Computed values

Q: What does r2SCAN on HSE06 geometries give for the point defect Y_Ti in anatase titania (I4_1/amd, no. 141) (charge +1, spin 1, about D2d symmetry, nucleus: Ti with 6 O at 1.83 to 2.14 Å, 2.14 Å from the atom with the most spin, mean of 4 alike) (remark: a lower, rearranged state exists; in a test radical the isotropic part was over 25% off the all-electron value)?
A: The isotropic hyperfine parameter a for ⁴⁷Ti is 1.95 MHz and the dipolar hyperfine constant T for ⁴⁷Ti (A∥ = a_iso + 2T) is -0.10 MHz.

Q: What does PBEsol on HSE06 geometries give for Ti on Si's site next to interstitial H in beta-Si3N4 (P63/m) (charge -2, spin 1/2, about Cs symmetry, nucleus: Ti with 1 H at 1.78 Å and 4 N at 1.93 to 2.07 Å, part of the defect and with the most spin) (remark: transition-metal guests' couplings missed their lab check; much of the isotropic part may be the PAW potential's error; the orbital term is left out, and may be large)?
A: The isotropic hyperfine parameter a for ⁴⁷Ti is 27.4 MHz.

Q: What does HSE06 give for the point defect Ti_i in monoclinic hafnia (charge +3, spin 1/2, about C1 symmetry, nucleus: Ti with 6 O at 1.89 to 2.67 Å and 2 Hf at 2.57 to 2.69 Å, part of the defect and with the most spin) (remark: transition-metal guests' couplings missed their lab check; much of the isotropic part may be the PAW potential's error; the orbital term is left out, and may be large)?
A: The isotropic hyperfine parameter a for ⁴⁷Ti is 18.0 MHz.